- orthorhombic ordered Cd$_{0.5}$Hg$_{0.5}$As$_2$ [F222]: r2SCAN meta-GGA DOS within ~0.4 eV of E$_F$ 0.084 states/eV per atom, E$_{mix}$ (ref. CdAs$_2$ and HgAs$_2$, both I4122) 6.316 meV/atom
- monoclinic SnSi$_5$CGe$_5$ [Cm]: DFT (PBEsol) (remark: doubtful: it relaxed to a cell whose proportions differ from the given one's by over 8%) DOS within ~0.4 eV of E$_F$ 0.107 states/eV per atom
- tetragonal CoAl$_5$ [I4/mcm], neutral Al vacancy (9-fold site), 24-atom supercell: HSE06 hybrid DFT DOS within ~0.4 eV of E$_F$ 0.269 states/eV per atom
- hexagonal Zr$_5$Sb$_3$Se [P6$_3$/mcm], substitutional N impurity at the Se site, 1/4 substitution: HSE06 hybrid DFT DOS within ~0.4 eV of E$_F$ 0.425 states/eV per atom
- monoclinic Ca$_2$Zn$_3$In [Cm], substitutional Ag impurity at the In site, 1/4 substitution: BEEF-vdW DOS within ~0.4 eV of E$_F$ 0.518 states/eV per atom
- rhombohedral BaPt$_2$CuGa$_4$ [R-3m]: r2SCAN meta-GGA DOS within ~0.4 eV of E$_F$ 0.394 states/eV per atom
- monoclinic Sc$_6$P$_2$As$_3$Sb [C2/m], substitutional Sn impurity at the P site, 1/6 substitution: DFT-LDA DOS within ~0.4 eV of E$_F$ 0.242 states/eV per atom
- tetragonal RuO$_2$ [P4$_2$/mnm], substitutional Pd impurity at the Ru site, 1/8 substitution: r2SCAN meta-GGA DOS within ~0.4 eV of E$_F$ 0.522 states/eV per atom
- tetragonal CuGa$_5$ [I4/mcm]: DFT (PBEsol) DOS within ~0.4 eV of E$_F$ 0.322 states/eV per atom
- Zr5AgSn3 [P63/mcm], Cd substituting for Ag, 1 in 4: r2SCAN+SOC DOS within ~0.4 eV of E$_F$ 0.696 states/eV per atom
- tetragonal Ir$_2$Rh$_9$Pt [P4/mmm], neutral Rh vacancy (site 4 of 4), 48-atom supercell: DFT (PBEsol) DOS within ~0.4 eV of E$_F$ 1.282 states/eV per atom
- SrCa2PdAl3Ge2 [Amm2]: HSE06 hybrid DFT DOS within ~0.4 eV of E$_F$ 0.343 states/eV per atom, Hill-averaged shear modulus G$_H$ 47.58 GPa, VRH Young's modulus 114.6 GPa, highest Γ-point phonon frequency of the simulation cell 306.3 cm⁻¹, E$_{mix}$ (ref. Ca$_3$PdAl$_3$Ge$_2$ and Sr$_3$PdAl$_3$Ge$_2$, both P-62m) 5.770 meV/atom, VRH Poisson's ratio 0.205
- rhombohedral In$_3$Se$_2$S$_2$ [R3m], substitutional P impurity at the S site (site 1 of 2), 1/8 substitution: SG4 DOS within ~0.4 eV of E$_F$ 0.205 states/eV per atom
- orthorhombic ordered NbMo$_{2.5}$W$_{0.5}$ [Immm]: HSE06 hybrid DFT DOS within ~0.4 eV of E$_F$ 0.386 states/eV per atom, E$_{mix}$ (ref. NbMo$_3$ and NbW$_3$, both Immm) 6.247 meV/atom
- hexagonal ScNi$_6$Si$_6$ [P6/mmm], substitutional Pt impurity at the Ni site, dopant: Pt, 5.56%: DFT (PBEsol) DOS within ~0.4 eV of E$_F$ 0.514 states/eV per atom
- monoclinic Sc$_4$SnSbTe$_2$ [P2/m]: HSE06 hybrid DFT DOS within ~0.4 eV of E$_F$ 0.279 states/eV per atom
- hexagonal LiY$_3$ [P6$_3$/mmc]: DFT (PBEsol) DOS within ~0.4 eV of E$_F$ 1.639 states/eV per atom
- trigonal HfZrTaS$_6$ [P312], neutral O at an interstitial site, 27-atom supercell: rVV10 DOS within ~0.4 eV of E$_F$ 0.331 states/eV per atom
- Co5Se8 [I-4m2]: HISS DOS within ~0.4 eV of E$_F$ 0.239 states/eV per atom
- cubic Fe$_7$InN$_2$ [Fm-3m], substitutional C impurity at the N site, 1/8 substitution: r2SCAN meta-GGA DOS within ~0.4 eV of E$_F$ 0.653 states/eV per atom, spin polarization near the Fermi level -72.52 %, total spin magnetic moment of the cell 70.4 Bohr magnetons, maximum local spin moment 3.182 Bohr magnetons
- La2Cu4ZnSi3 [C222]: r2SCAN meta-GGA DOS within ~0.4 eV of E$_F$ 0.402 states/eV per atom
- tetragonal Nb$_3$Te$_2$ [I4/mmm]: DFT-LDA DOS within ~0.4 eV of E$_F$ 0.579 states/eV per atom
- Y9Cu2Pd22Au3 [P1], far pair: HSE06 hybrid DFT DOS within ~0.4 eV of E$_F$ 0.290 states/eV per atom
- La2Ni3Zn5 [P-4m2], neutral Ni vacancy (4-fold site), 30-atom cell: DFT-LDA DOS within ~0.4 eV of E$_F$ 0.612 states/eV per atom
- hexagonal HfNi$_6$Si$_4$ [P-6m2], neutral Ni vacancy (11-fold site), 33-atom supercell: DFT (PBEsol) (remark: doubtful: the average over energy may be far from the value at the Fermi level itself, and can even change the other way) DOS within ~0.4 eV of E$_F$ 0.489 states/eV per atom
- tetragonal Ir$_3$NiSi$_2$ [P-4m2], neutral Ir vacancy (site 3 of 3), 24-atom supercell: r2SCAN-L DOS within ~0.4 eV of E$_F$ 0.599 states/eV per atom
- triclinic PdPt$_{11}$Te$_6$ [P1], two solute atoms far from each other: HSE12s DOS within ~0.4 eV of E$_F$ 0.366 states/eV per atom
- orthorhombic GdNiO$_3$, substitutional N impurity at the O site (4-fold site), 1/24 substitution: DFT (PBEsol) DOS within ~0.4 eV of E$_F$ 0.382 states/eV per atom, spin polarization near the Fermi level -4.08 %, maximum local spin moment 6.857 Bohr magnetons
- Nb4Cu8AlGa3 [I4/mmm]: r2SCAN meta-GGA DOS within ~0.4 eV of E$_F$ 0.497 states/eV per atom, E$_{mix}$ (ref. NbCu$_2$Al and NbCu$_2$Ga, both P4/mmm) -0.684 meV/atom
- PtCuZn3Sn2 [P63/mmc], Bi substituting for Sn, 1 in 12: r2SCAN+SOC DOS within ~0.4 eV of E$_F$ 0.252 states/eV per atom
- hexagonal Ni$_3$AgIn$_2$ [P-6m2], neutral Ni vacancy, 36-atom supercell: DFT (PBEsol) DOS within ~0.4 eV of E$_F$ 0.745 states/eV per atom
- TiMo3Te8 [Pmm2]: r2SCAN+rVV10+SOC DOS within ~0.4 eV of E$_F$ 0.435 states/eV per atom